Computed values

amorphous SiO2 with 4.1 OH per nm², etch step (*O)Si(OH)3 + H2O(g) + H2O(g) → *OH + H2O(g) + Si(OH)4(g) (H2O breaking the last Si-O back bond, with a second H2O as the proton's relay; once the site has reacted with 1 H2O), at a site where one Si atom starts bonded to O at 1.61, O at 1.62, O at 1.63, O at 1.64 Å, 1.45 nm² cell
functional: ωB97M-V//r²SCAN+rVV10
remark: r2SCAN+rVV10 missed its lab check on barriers; a higher saddle may lie on the way; one patch of a glass that a learned potential made; one site of one small amorphous model; the surface is metastable, as it has a lower form
intrinsic barrier from the adsorbed state: 1.82 eV
E_TS − E_separated reactants: 0.56 eV
barrier for the reverse step, starting from the adsorbed products: 1.55 eV
max_(i<j) (E_j − E_i) along the reaction path, including desorption: 2.03 eV

adatom-reconstructed clean Ge(111)-2×2, reaction Sb(CH3)3(g) → Sb(CH3)2* + CH3* (dissociative adsorption; Sb(CH3)2 goes to the Ge adatom and CH3 to the Ge rest atom) at an adatom and the nearest rest atom (bare Ge and bare Ge), surface supercell of 1.66 nm²
functional: r²SCAN+rVV10
remark: this method missed its lab check on barriers; a higher saddle may lie on the way; a spin crossing wasn't calculated; its electronic state is in doubt
forward reaction barrier from the adsorbed state: 1.34 eV
E_TS − E(separated reactants): 0.52 eV
reverse activation barrier E_a(rev): 2.15 eV
maximum uphill energy along the reaction pathway, from any state to any later one: 1.34 eV

NH2/H-terminated Si(100)-(2×1) (one of each per dimer, all NH2 on one side of the row), etch step (*Si)2(*SiH)Si(NH2) + H2O(g) + H2O(g) → (*Si)2Si(NH2)(OH) + *SiH2 + H2O(g) (H2O breaking the Si-Si dimer bond, with a second H2O as the proton's relay), in-plane cell area of 1.18 nm²
functional: HSE06-D3(BJ)//r²SCAN+rVV10
remark: r2SCAN+rVV10 missed its lab check on barriers; the saddle may be that of another motion
ΔE‡ relative to the adsorbed reactants: 1.69 eV
energy of the transition state with respect to the infinitely separated reactants: 0.60 eV
ΔE‡_rev (adsorbed products → TS): 1.96 eV

β-Si3N4(0001) slab whose surface carries 6.0 F atoms and 6.0 NH species per nm², ligand transfer F* + SOCl2 → Cl* + SOFCl, which hands Cl to a top Si atom (originally bonded to 3 N and 1 F), cell area 1.50 nm²
functional: rev-vdW-DF2//r²SCAN+rVV10
remark: r2SCAN+rVV10 missed its lab check on barriers; a lower path may exist
intrinsic barrier from the adsorbed state: 2.61 eV
E_TS − E_separated reactants: 2.23 eV
barrier for the reverse step, starting from the adsorbed products: 1.85 eV
max_(i<j) (E_j − E_i) along the reaction path, including desorption: 2.61 eV

hydroxylated anatase TiO2(001), with 4.7 terminal OH per nm², reaction OH* + NH3 → NH2* + H2O (surface group's replacement), 1.28 nm² cell
functional: rev-vdW-DF2//r²SCAN+rVV10
remark: not checked against measurements; a barrierless path may exist; the barrier may be largely the molecule's release from another site
forward reaction barrier from the adsorbed state: 1.20 eV
E_TS − E(separated reactants): 0.47 eV
ΔE‡_rev (adsorbed products): 0.13 eV
ΔE‡_overall, largest rise from any state to a subsequent one, desorption step included: 1.50 eV

amorphous SnO2, reaction Sn-O + H2O → Sn-OH + H-O of one molecule with one Sn-O bond, at one 2.22 Å bond picked as typical, with the attacked Sn bonded to 7 O, and the leaving O to 3 Sn at angles of 113° and 139° to the bond
functional: r²SCAN on r²SCAN+rVV10 geometries
remark: barely checked against measurements; a learned potential made the glass; other bonds change too; probably about 0.2 eV too low, to judge by coupled cluster on molecules; the search is unsure in glasses with a metal; the attacked bond doesn't fully break
activation energy relative to the molecule's lowest-energy state next to the bond: 1.36 eV

GaSb(110) surface without adsorbates, reaction Al(CH3)3(g) → Al(CH3)2* + CH3* (dissociative adsorption; Al(CH3)2 goes to the Sb atom and CH3 to the Ga atom) at two bonded surface atoms (bare Ga and bare Sb), surface supercell of 1.58 nm²
functional: ωB97M-V//r²SCAN+rVV10
remark: r2SCAN+rVV10 missed its lab check on barriers
forward reaction barrier from the adsorbed state: 0.09 eV
E_TS − E(separated reactants): -0.77 eV
reverse activation barrier E_a(rev): 0.43 eV
maximum uphill energy along the reaction pathway, from any state to any later one: 0.09 eV

amorphous HfSiO4, reaction Si-O + HCl → Si-Cl + H-O of one molecule with one Si-O bond, at the bond with the lowest transition state found
functional: rev-vdW-DF2 on r²SCAN+rVV10 geometries
remark: barely checked against measurements; a learned potential made the glass; probably about 0.2 eV too low, to judge by coupled cluster on molecules; the search is unsure in glasses with a metal; the molecule may have easier ways to react; the attacked bond doesn't fully break; includes the molecule's move from another atom, where it may react more easily
activation energy relative to the molecule's lowest-energy state next to the bond: 0.87 eV